Computed values

* Cs2AuInBr6 (P4/mmm, No. 123): PET-OMAD-S (machine-learned potential) c44 8.86 GPa
* HgZnSe2 (P3m1, No. 156): LDA (remark: doubtful) c44 17.92 GPa, Poisson's ratio ν_H in the Hill approximation 0.356, polycrystalline longitudinal sound velocity 3.519 km s⁻¹, S-wave velocity of the polycrystalline material 1.663 km s⁻¹, Debye temperature from elastic wave velocities 190.9 K
* MoPb2 (P6222): PET-MAD-S 1.6 (machine-learned potential) c44 48.82 GPa, Poisson's ratio ν_H in the Hill approximation 0.283, polycrystalline longitudinal sound velocity 3.533 km s⁻¹, S-wave velocity of the polycrystalline material 1.942 km s⁻¹, Debye temperature from elastic wave velocities 229.6 K
* L21 MgNi2Sn: PBEsol c44 88.70 GPa, Poisson's ratio ν_H in the Hill approximation 0.318, polycrystalline longitudinal sound velocity 5.134 km s⁻¹, S-wave velocity of the polycrystalline material 2.652 km s⁻¹, Debye temperature from elastic wave velocities 365.6 K
* Ga2PAs (P3m1), on the lattice of In2PAs: GFN1-xTB (tight binding) c44 23.49 GPa, Poisson's ratio ν_H in the Hill approximation 0.141, polycrystalline longitudinal sound velocity 4.093 km s⁻¹, S-wave velocity of the polycrystalline material 2.645 km s⁻¹, Debye temperature from elastic wave velocities 287.2 K
* WMo5N6 (P-3m1, No. 164): PET-OMAD-S (machine-learned potential) c44 289.0 GPa
* indium phosphide (R-3m, No. 166): GFN1-xTB (tight binding) c44 19.78 GPa, Poisson's ratio ν_H in the Hill approximation 0.322, empirical Vickers hardness estimate 3.061 GPa, polycrystalline longitudinal sound velocity 4.200 km s⁻¹, S-wave velocity of the polycrystalline material 2.153 km s⁻¹, Debye temperature from elastic wave velocities 237.3 K [expt.: InP (F-43m): Poisson's ratio = 0.36, longitudinal speed of sound = 5.13 km/s, Debye temperature = 425 K (quoted as acoustic-phonon Debye temperature, approximate); InP (sphalerite, F-43m): Knoop hardness = 535 kgf/mm², or 5.25 GPa (H15 load); InP (zincblende, F-43m): transverse speed of sound = 3.1 km/s (300 K)]
* W3Mo5N8 (P-3m1, No. 164): PET-OMAD-S (machine-learned potential) c44 221.9 GPa, Poisson's ratio ν_H in the Hill approximation 0.268, polycrystalline longitudinal sound velocity 7.166 km s⁻¹, S-wave velocity of the polycrystalline material 4.035 km s⁻¹, Debye temperature from elastic wave velocities 622.4 K
* ZrWC2 (P4/mmm, No. 123): PET-OMat-S (machine-learned potential) c44 151.6 GPa, Poisson's ratio ν_H in the Hill approximation 0.242, polycrystalline longitudinal sound velocity 6.822 km s⁻¹, S-wave velocity of the polycrystalline material 3.978 km s⁻¹, Debye temperature from elastic wave velocities 580.9 K
* InGaSb2 (P3m1, No. 156): PBEsol (remark: doubtful) c44 19.98 GPa, Poisson's ratio ν_H in the Hill approximation 0.292, empirical Vickers hardness estimate 3.439 GPa, polycrystalline longitudinal sound velocity 3.700 km s⁻¹, S-wave velocity of the polycrystalline material 2.005 km s⁻¹, Debye temperature from elastic wave velocities 211.2 K
* TiSnSi8C10 (R3m, No. 160): PBEsol c44 65.77 GPa
* Mg2CuZnO4 (P4mm, No. 99): MACE-MPA-0 (machine-learned potential) c44 85.88 GPa
* Y2Sc4InN7 (R3m, No. 160): PET-MAD-S 1.6 (machine-learned potential) c44 118.9 GPa, Poisson's ratio ν_H in the Hill approximation 0.206, polycrystalline longitudinal sound velocity 7.972 km s⁻¹, S-wave velocity of the polycrystalline material 4.853 km s⁻¹, Debye temperature from elastic wave velocities 689.5 K
* Pb2ZnTe3 (I4/mmm, No. 139): PET-MAD-S 1.6 (machine-learned potential) c44 6.31 GPa, Poisson's ratio ν_H in the Hill approximation 0.294
* palladium: PBE c44 63.26 GPa [expt.: C44 = 71.73 GPa (cubic, single crystal, 300 K)]
* CuBiO2 (P4mm, No. 99): SevenNet-l3i5 (machine-learned potential) c44 5.43 GPa, Poisson's ratio ν_H in the Hill approximation 0.387, polycrystalline longitudinal sound velocity 2.750 km s⁻¹, S-wave velocity of the polycrystalline material 1.179 km s⁻¹, Debye temperature from elastic wave velocities 161.8 K